Calculated properties

rev-vdW-DF2//r2SCAN+rVV10 gives the removal of one surface atom as GeBr4(g) on Si0.5Ge0.5(100)-(2×1) with one H per dimer atom, after Br substitution of 4.9 H per nm² (A = 1.23 nm² per surface cell) (remark: not checked against measurements; an upper bound; one random arrangement of the alloy) an E_rem, lowest value among the sites found, any ligands sourced from the surface of 6.25 eV.

HSE06 on r2SCAN geometries predicts that an O atom (bonded to 1 In, 1 Ga and 2 Zn; 3.23 Å from the defect) at an O vacancy holding one H (charge +1; as H on metal; the missing O was bonded to 2 In, 1 Ga and 1 Zn; nearest metals Ga at 1.8 Å, In at 2.2 Å, In at 2.6 Å, Zn at 3.6 Å and Zn at 3.7 Å) in amorphous InGaZnO4 of low density (5.53 g/cm³) (remark: such values missed their lab check; a learned potential made the glass; includes a lasting rearrangement of the glass) has a NQCC C_Q for ¹⁷O of -3.81 MHz.

optB88-vdW//rev-vdW-DF2 predicts that CH2C(C)OH(a) → CHC(C)OH(a) + H(a) on the Cu(111) facet (remark: the same calculation in rev-vdW-DF2 missed its lab check) has an E_TS − E_IS, with the adsorbed reactant as initial state of 1.53 eV.

PBEsol (partly with r2SCAN force constants) + T-matrix and Boltzmann transport gives a substitutional lead impurity at the carbon site (Pb_C) in 4H-SiC (4H phase, 1×10²⁰ cm⁻³ neutral defects on C h sites) (remark: the same calculation in r2SCAN missed its lab check; from a small supercell, whose images affect the defect strongly) an average inverse relaxation time for phonon-defect scattering at 2 THz (mass term only) of 7.3 ns⁻¹, an average inverse relaxation time for phonon-defect scattering at 3 THz (mass term only) of 130 ns⁻¹, an average inverse relaxation time for phonon-defect scattering at 4 THz (mass term only) of 790 ns⁻¹, an average inverse relaxation time for phonon-defect scattering at 6 THz (mass term only) of 95 ns⁻¹, an average inverse relaxation time for phonon-defect scattering at 8 THz (mass term only) of 60 ns⁻¹ and an average inverse relaxation time for phonon-defect scattering at 12 THz (mass term only) of 89 ns⁻¹.

r2SCAN ΔSCF on r2SCAN+rVV10 geometries gives a Hf atom (bonded to O and 11 C) of gaseous methoxo(methyl)bis(methylcyclopentadienyl)hafnium (Hf(MeCp)2Me(OMe)) (molecule in vacuo) (remark: its lab check passed, but lacked some of these elements; less sure for a transition metal in a compound) a Hf 4f7/2 binding energy shift relative to Hf bonded to 4 Cl in gas-phase HfCl4 of -3.44 eV, an initial-state contribution to the Hf 4f7/2 core-level shift relative to Hf bonded to 4 Cl in gas-phase HfCl4 of -2.89 eV and a final-state component ΔE_final of the Hf 4f7/2 shift from Hf bonded to 4 Cl in HfCl4 gas of -0.55 eV.

rev-vdW-DF2 predicts that an ordered monolayer of the thiol C12H26S (R-SH → RS* + H*, R = dodecyl, H* on a surface anion) on bare monoclinic WO3(001) (1.84 molecules per nm², 1 per cell) (remark: this kind of calculation missed its lab check; such tilts were far too large; protons moved, so the layer isn't quite the equation's product) has a polar angle of the tail axis measured from the substrate normal of 70 deg.

HSE06 (relaxed in HSE06) predicts that hydrogen interstitial defect in amorphous In-Ga-Zn oxide of metal composition In:Ga:Zn = 3:2:1 (remark: a learned potential made the glass; not checked against measurements; only 14 of 32 sites gave a value; in r2SCAN it would probably ionise first at some sites; a larger cell would probably lower r2SCAN's barrier at some sites) has a standard deviation over sites of the lowest single-hop barrier, charge -1, from H on metal to a hydroxyl of 0.28 eV.

r2SCAN+rVV10 predicts that the reaction MoO2(acac)* + H2 → MoHO(OH)(acac)* on β-Si3N4(0001) with 6.0 OH and 6.0 NH per nm², carrying the product of O-H* + MoO2(acac)2 → O-MoO2(acac)* + Hacac (1.50 nm² cell) (remark: the slab has a lower form) has a Bader charge of the reacting Mo atom at the transition state of 2.69 e and a Bader charge of the reacting O atom at the transition state of -0.90 e.

transition-state theory on rev-vdW-DF2//r2SCAN+rVV10 predicts that bis(dimethylamino)dimethylsilane adsorbed on amorphous Ta2O5 with 4.7 OH/nm² (1.27 nm² surface unit cell, gas-phase pressure of 10 Pa) (remark: not checked against measurements; one patch of a glass that a learned potential made; the slab has a lower form) has a log10 of the equilibrium fractional coverage by the intact molecule at 250 °C, ignoring reactions of -4.7.

ωB97M-V//ωB97X-D3(BJ) predicts that the gas-phase dissociation NbF4(NHMe) → NbF3(NHMe) + F (remark: not checked against measurements) has a BDE(0 K) of 5.34 eV.

rev-vdW-DF2 gives the reaction SiClF3* → SiF3* + Cl* on Si/Ti-terminated C54-TiSi2(131) (axes a < b < c) (remark: not checked against measurements) a Δ_rE for separately adsorbed species of -1.91 eV.

r2SCAN+rVV10 predicts that a freestanding ZrO2 membrane with (001) faces and 8 cation layers, derived from the polar oIII polymorph (Pca2_1) (1 O²⁻ relocated to the positive face from the negative face for every 53 Å², 1 by 2 surface cell, polar direction parallel to c) (remark: not checked against measurements) has an avg. bond length (cation layer no. 1 from the +P surface) of 2.051 Å, an avg. bond length (cation layer no. 2 from the +P surface) of 2.139 Å, an avg. bond length (cation layer no. 3 from the +P surface) of 2.155 Å, an avg. bond length (cation layer no. 4 from the +P surface) of 2.149 Å, an avg. bond length (cation layer no. 5 from the +P surface) of 2.149 Å and an avg. bond length (cation layer no. 6 from the +P surface) of 2.148 Å.

r2SCAN+rVV10 on rescaled rev-vdW-DF2 geometries gives interstitial B in the Al(111) subsurface (B areal density 2.0 nm⁻², energetically preferred site in the top 2.15 Å of the solid) (remark: the same calculation in rev-vdW-DF2 missed its lab check on pure metals) a ΔE_abs for BH3(g) → B(abs) + 3/2 H2(g) (negative if exothermic) of 0.26 eV.

DFT (PBEsol) predicts that the (1 1 -2 10)-oriented surface of Co [P63/mmc, No. 194] (unreconstructed (0001) vicinal) (remark: not checked against measurements) has a specific surface energy of 2.94 J/m^2.

PBE0-D3(BJ)//ωB97X-D3(BJ) predicts that the gas-phase electron-impact dissociative ionization e + InCl2(NH2) → InCl2⁺ + NH2 + 2e (remark: not checked against measurements) has an E_th (thermochemical, 0 K) of 10.92 eV.

hybrid DFT (HSE06) gives self-trapped holes (a peroxide at charge +2) in amorphous Ga-Zn oxide (Ga:Zn = 1:1) (on atoms within a few Å of an O site at the top of the valence band, originally bonded to Zn at 1.84 Å, Zn at 1.85 Å, Zn at 1.94 Å) (remark: a learned potential made the glass; not checked against measurements, and a related check on crystals missed; one site in one model) a (2+/0) transition level below the conduction band of 2.44 eV and a (2+/0) transition level above the valence band of 0.47 eV.

r2SCAN + Boltzmann transport with a constant mean free path predicts that YIr3B2 [P6/mmm, No. 191] (r2SCAN-relaxed structure) (remark: this method missed its lab check; the bands' parts of the mean Hall coefficient nearly cancel, so unequal scattering could change even its sign; so anisotropic that a polycrystal's value can lie far from the mean) has an apparent carrier concentration from the magnitude of the mean Hall coefficient at 295 K of 14.4 ×10²² cm⁻³ and a Hall-effect mobility at 295 K per nm of carrier mean free path of 0.277 cm²/(V s).

DFT (r2SCAN) gives a Ga atom (bonded to 4 O; 4.00 Å from the defect) at an O vacancy holding two H (charge 0; as two H on metals; the missing O was bonded to 3 In and 1 Zn; nearest metals In at 2.1 Å, Zn at 2.3 Å, In at 2.5 Å, In at 2.6 Å and Zn at 3.4 Å) in amorphous phase of In-Ga-Zn-O with 1:1:2 cation stoichiometry (remark: such values missed their lab check; a learned potential made the glass; includes a lasting rearrangement of the glass) a C_Q (e²qQ/h) of ⁷¹Ga of 15.2 MHz and a quadrupolar asymmetry of 0.11.

r2SCAN+rVV10 predicts that GaN (wurtzite), Ge content 12.5% of cation sites, compensating cation vacancies 4.17% of cation sites (zero stress, one Ga40Ge6N48 special quasirandom structure (SQS)) (remark: not checked against measurements) has a k_t² of 1.8 %.

RPBE predicts that diffusion of the pair of substitutional Si and a vacancy on Ti sites in bulk rock-salt TiN (remark: not checked against measurements) has an E_m of 3.32 eV.

r2SCAN+rVV10 gives TiCl4 on Mo(110) with one threefold-hollow O per two surface Mo atoms in a (2×1) arrangement (non-dissociative adsorption, θ = 0.89 nm⁻²) (remark: not checked against measurements; partly dissociated, with a bond stretched by over 18%; at best metastable, as a reacted form is lower in r2SCAN+rVV10) an E_ads (negative for stable adsorption) of -2.10 eV.

r2SCAN-D4//PBE0-D3(BJ) predicts that the gas-phase reaction Ru(acnac)3 → Ru(acnac)2 + acnac (acnac: 4-methylamino-3-penten-2-onato) (remark: not checked against measurements) has a bond dissociation enthalpy (BDE) at 298 K of 334.1 kJ mol⁻¹.

CCSD(T)//ωB97X-D3(BJ) gives the gas-phase dissociative ionization e⁻ + ZnCl(OMe) → Zn(OMe)⁺ + Cl + 2 e⁻ (remark: not checked against measurements) an E_th (thermochemical, 0 K) of 12.87 eV.

DFT (r2SCAN) predicts that B on Al's site next to interstitial N in wurtzite AlN [P63mc] (charge -1) has a Bader atomic charge at a single N site (distance to defect centre: 0.7 Å) of -1.57 e, a Bader atomic charge at a single N site (distance to defect centre: 1.8 Å) of -2.29 e, a Bader atomic charge at a single N site (distance to defect centre: 2.0 Å) of -1.64 e, a q_Bader(N) averaged over 2 atoms 2.1 Å from the defect center of -2.32 e, a Bader atomic charge at a single Al site (distance to defect centre: 2.3 Å) of 2.42 e and a q_Bader(Al) averaged over 2 atoms 2.7 Å from the defect center of 2.41 e.